## K3PuO4(OH)2·2H2O (space group No. 14)
r2SCAN+U results
spin splitting between the valence band edges: 0.26 eV
spin splitting between the conduction band edges: 0.08 eV